Within DFT-r2SCAN, NaNbSiO5 [Cc] is found to have an energy of formation of -2.86 eV/atom.
Within DFT-HSE06, LiZnPS₄ [#82] is found to have a calculated least direct gap of 4.09 eV.
CsLiHfS3 [Cmcm] was studied in DFT-r2SCAN, where its net moment equals 0.00 μB/atom.
Within DFT-r2SCAN, MgAu₂Ga [#194] is found to have a density of 11.20 g/cm³, an energy above competing phases of -23 meV/atom, a cohesive energy of 3.29 eV/atom and a states at Fermi level of 0.21 per eV per atom.